Computed values

## trigonal Cd4SSeTe2 (space group No. 156)
MACE-MPA-0 (machine-learned potential) results
lowest optical-branch frequency at the BZ center (negative for an imaginary mode): 23.06 cm-1

## B2 LuAu (space group Pm-3m), -2% biaxial strain in the (111) plane
SCAN results
electronic density of states near the Fermi level (within about 0.2 eV): 0.425 states/eV per atom
mean magnitude of the group velocity on the Fermi surface: 8.262 10⁵ m/s
E_strained − E_unstrained: 11.46 meV atom⁻¹
half-trace of the in-plane stress tensor (compression negative): -4.019 GPa

## monoclinic BN2Sc (space group No. 8), biaxially strained by -1% in the (001) plane
CHGNet 0.3.0 (machine-learned potential) results
cell volume per atom: 9.6 A^3/atom

## tetragonal ordered Sn0.25Si0.25Ge0.5 (space group No. 122), +2% [001] uniaxial strain
PET-MAD-S 1.6 (machine-learned potential) results
E_strained − E_unstrained: 2.093 meV atom⁻¹
uniaxial stress (+ tensile, − compressive): 1.380 GPa

## monoclinic AlAs4BGa2 (space group No. 8)
MACE-MPA-0 (machine-learned potential) results
lowest optical-branch frequency at the BZ center (negative for an imaginary mode): 71.40 cm-1

## trigonal As6B3Ga2Sc (space group No. 156)
DFT-PBEsol results
remark: doubtful
electronic density of states near the Fermi level (within about 0.4 eV): 0.233 states/eV per atom

## trigonal AlGaNSb (space group No. 156), in the InAlNSb lattice
r²SCAN+SOC results
computed energy band gap: 0.00 eV

## orthorhombic Cu3Se2TaTe2 (space group No. 35)
DFT-PBEsol results
ΔEf: -0.35 eV per atom